Simulation summary

At the r2SCAN level, V$_2$WC$_3$ (vanadium tungsten carbide) (P6$_3$/mmc, no. 194) shows a volume per atom of 9.4 A^3/atom. At the r2SCAN+rVV10 with HSE06 band edges level, Fm-3m LiF(100) on P4/nmm LaOF(001) shows a hole barrier from LiF into LaOF of -2.73 eV and an electron barrier from LaOF into LiF of 2.72 eV. According to r2SCAN+rVV10 with HSE06 band edges, the BaF$_2$ (111) (Fm$\bar{3}$m)/K$_2$SO$_4$ (100) (Pnma) interface has a hole barrier from BaF$_2$ into K$_2$SO$_4$ of -1.91 eV and an electron barrier from K$_2$SO$_4$ into BaF$_2$ of -0.656 eV. At the r2SCAN+rVV10 level, Fm-3m LuS(100) on Fm-3m CdF2(111) (remark: this method failed a lab check: work of separation) shows a separation work of 1.73 J/m2. At the r2SCAN+rVV10 with HSE06 band edges level, CuPd (110) on a CuAlO$_2$ (01$\bar{1}$2) (delafossite structure) substrate shows a Schottky barrier to the conduction band of 1.87 eV. According to r2SCAN+rVV10, P-3m1 PtSe2(0001) on P-3m1 La2O2S(01-11) has a shortest nearest-neighbor distance across the interface of 2.94 Å and an interfacial dipole of 0.559 eV. At the r2SCAN+rVV10 level, GaP (110) (F$\bar{4}$3m) grown on CuAlO$_2$ (10$\bar{1}$0) (P6$_3$/mmc) shows a separation work of 0.748 J/m2, a shortest nearest-neighbor distance across the interface of 2.03 Å and an interfacial dipole of 0.439 eV. At the a dielectric-dependent hybrid + spin-orbit coupling level, the β-Al$_x$In$_{1-x}$GaO$_3$ (x = 0.75)/β-Al$_{1.25}$In$_{0.5}$Ga$_{0.25}$O$_3$ heterojunction grown on β-Al$_{1.25}$In$_{0.5}$Ga$_{0.25}$O$_3$($\bar{2}$01) shows an electron barrier from β-Al$_{0.75}$In$_{0.25}$GaO$_3$ into β-Al$_{1.25}$In$_{0.5}$Ga$_{0.25}$O$_3$ of 0.171 eV, a calculated E$_g$(β-Al$_{0.75}$In$_{0.25}$GaO$_3$) of 5.44 eV and a calculated E$_g$(β-Al$_{1.25}$In$_{0.5}$Ga$_{0.25}$O$_3$) of 5.59 eV. At the r2SCAN+rVV10 level, Ti (10$\bar{1}$1) (P6$_3$/mmc) grown on BaTiO$_3$ (100) (P4mm) shows a shortest nearest-neighbor distance across the interface of 2.00 Å and an interfacial dipole of -0.295 eV. According to r2SCAN+rVV10, TiIr$_3$ (111) (Pm$\bar{3}$m) grown on PbSb$_2$O$_6$ (11$\bar{2}$0) (P$\bar{3}$1m) (remark: this method failed a lab check: work of separation) has a separation work of 2.66 J/m2. According to a dielectric-dependent hybrid + spin-orbit coupling, the PbSnO$_3$/K$_x$Na$_{1-x}$SbO$_3$ (x = 0.5) heterojunction grown on KTaO$_3$(001) has a hole barrier from PbSnO$_3$ into K$_{0.5}$Na$_{0.5}$SbO$_3$ of 0.932 eV, a calculated E$_g$(PbSnO$_3$) of 3.18 eV and a calculated E$_g$(K$_{0.5}$Na$_{0.5}$SbO$_3$) of 1.95 eV. According to r2SCAN+rVV10 with HSE06 band edges, the CdS (10$\bar{1}$0) (P6$_3$mc)/Te$_2$O$_5$ (10$\bar{1}$) (P2$_1$) interface, fit 2 has a hole barrier from CdS into Te$_2$O$_5$ of 1.55 eV and an electron barrier from Te$_2$O$_5$ into CdS of 0.408 eV. At the r2SCAN+rVV10 level, Pnna BiTaO4(010) on Pbam Ca2SnO4(010) shows a separation work of 1.50 J/m2, a shortest nearest-neighbor distance across the interface of 2.20 Å and an interfacial dipole of 0.135 eV. At the r2SCAN+rVV10 level, Mg (0001) (P6$_3$/mmc) grown on ErMg (110) (Pm$\bar{3}$m), fit 2 shows a separation work of 1.65 J/m2, a shortest nearest-neighbor distance across the interface of 2.90 Å and a work function difference (Mg minus ErMg) of 0.0266 eV. At the r2SCAN+rVV10 level, Mg (0001) (P6$_3$/mmc) grown on SrAg$_5$ (0001) (P6/mmm) shows a separation work of 1.75 J/m2, a shortest nearest-neighbor distance across the interface of 2.65 Å and a work function difference (Mg minus SrAg$_5$) of -0.313 eV. According to a dielectric-dependent hybrid + spin-orbit coupling, β-Ga2O3/β-AlGaO3 on β-AlGaO3(010) has an electron barrier from β-Ga$_2$O$_3$ into β-AlGaO$_3$ of 1.15 eV, a calculated E$_g$(β-Ga$_2$O$_3$) of 5.23 eV and a calculated E$_g$(β-AlGaO$_3$) of 6.41 eV. According to r2SCAN+rVV10, NbIr (101) (P4/mmm) grown on TiSe (10$\bar{1}$0) (P6$_3$/mmc) has a separation work of 2.57 J/m2, a shortest nearest-neighbor distance across the interface of 2.47 Å and a work function difference (NbIr minus TiSe) of 0.494 eV. At the r2SCAN+rVV10 level, Pm-3m NbIr3(110) on Fm-3m ThO2(110) shows a shortest nearest-neighbor distance across the interface of 2.12 Å and an interfacial dipole of 2.29 eV. According to r2SCAN with HSE06 band edges, Ca on HfSiO$_4$ (remark: a learned potential made the glass; doubtful) has a Schottky barrier to the valence band of 5.15 eV. According to r2SCAN+rVV10 with HSE06 band edges, Au (111) (Fm$\bar{3}$m) on InSe (0001) (P$\bar{6}$m2), fit 2 (remark: this method failed a lab check: a barrier's change between two metals on one substrate) has a Schottky barrier to the conduction band of -0.0264 eV and a Schottky barrier to the valence band of 1.13 eV. At the r2SCAN+rVV10 level, KBr (100) (Fm$\bar{3}$m) grown on Ca$_4$Bi$_2$O (001) (I4/mmm) shows a separation work of 0.609 J/m2, a shortest nearest-neighbor distance across the interface of 3.04 Å and an interfacial dipole of -1.45 eV. According to r2SCAN+rVV10, Nb$_6$C$_5$ (021) (C2/m) grown on BN (0001) (P6$_3$/mmc) (remark: this method failed a lab check: work of separation) has a separation work of 0.613 J/m2. According to r2SCAN, V2Be3Si (P63/mmc) has a magnetization M of 0.00 μ_B/atom. At the r2SCAN+rVV10 with HSE06 band edges level, Fm-3m RbF(100) on P42/nmc HfO2(001) shows a hole barrier from RbF into HfO$_2$ of 1.39 eV and an electron barrier from HfO$_2$ into RbF of 2.83 eV. At the r2SCAN+rVV10 level, KH (100) (Fm$\bar{3}$m) grown on BaO$_2$ (001) (I4/mmm) shows a separation work of 0.640 J/m2, a shortest nearest-neighbor distance across the interface of 2.50 Å and an interfacial dipole of -1.09 eV. In the lab, C on GaN shows a Schottky barrier for electrons of 0.73 eV (transferred CVD graphene contact, zero bias, thermionic emission J-V-T) and a Schottky barrier for holes of 1.68 eV (film, 6.9e+17 carriers per cm³, p-type; CVD monolayer graphene contact annealed at 550 C; thermionic field emission fit, contact resistance vs temperature). According to r2SCAN+rVV10 with HSE06 band edges, C (0001) (P6$_3$/mmc) on GaN (10$\bar{1}$0) (P6$_3$mc), fit 3 (remark: this method failed a lab check: a barrier's change between two metals on one substrate) has a Schottky barrier to the conduction band of 1.41 eV and a Schottky barrier to the valence band of 1.79 eV. According to r2SCAN+rVV10 with HSE06 band edges, PdHg (101) (P4/mmm) on BaTiF$_6$ (01$\bar{1}$2) (R$\bar{3}$m) (remark: this method failed a lab check: a barrier's change between two metals on one substrate) has a Schottky barrier to the conduction band of 0.923 eV and a Schottky barrier to the valence band of 5.72 eV. At the r2SCAN+rVV10 with HSE06 band edges level, the BaF$_2$ (111) (Fm$\bar{3}$m)/SrMg$_2$As$_2$ (0001) (P$\bar{3}$m1) interface shows a hole barrier from BaF$_2$ into SrMg$_2$As$_2$ of -6.22 eV and an electron barrier from SrMg$_2$As$_2$ into BaF$_2$ of 0.760 eV. At the r2SCAN level, Hf$_3$InB$_4$ (hafnium indium boride) (P$\bar{6}$m2, no. 187) shows a crystallographic density D$_x$ of 11.18 g/cm³, a signed distance to the hull of all other phases (positive above) of 11 meV atom⁻¹, a cohesive energy of 6.66 eV per atom and a D(E$_F$) of 0.24 per eV per atom. At the r2SCAN+rVV10 level, Sc$_2$C (0001) (P$\bar{3}$m1) grown on MgO (100) (Fm$\bar{3}$m) shows a shortest nearest-neighbor distance across the interface of 2.43 Å and an interfacial dipole of 3.51 eV. At the HSE06 + spin-orbit coupling level, the In$_{0.375}$Ga$_{0.625}$As$_{0.8125}$P$_{0.1875}$/Al$_{0.8125}$Ga$_{0.1875}$As$_{0.75}$P$_{0.25}$ heterojunction grown on GaAs(001) shows an electron barrier from In$_{0.375}$Ga$_{0.625}$As$_{0.8125}$P$_{0.1875}$ into Al$_{0.8125}$Ga$_{0.1875}$As$_{0.75}$P$_{0.25}$ of 0.307 eV, a hole barrier from In$_{0.375}$Ga$_{0.625}$As$_{0.8125}$P$_{0.1875}$ into Al$_{0.8125}$Ga$_{0.1875}$As$_{0.75}$P$_{0.25}$ of 0.588 eV, a calculated E$_g$(In$_{0.375}$Ga$_{0.625}$As$_{0.8125}$P$_{0.1875}$) of 1.04 eV and a calculated E$_g$(Al$_{0.8125}$Ga$_{0.1875}$As$_{0.75}$P$_{0.25}$) of 1.93 eV. According to r2SCAN+rVV10, Mg$_3$Sb$_2$ (0001) (P$\bar{3}$m1) grown on Ge (111) (Fd$\bar{3}$m) has a separation work of 1.22 J/m2, a shortest nearest-neighbor distance across the interface of 2.66 Å and an interfacial dipole of -0.999 eV.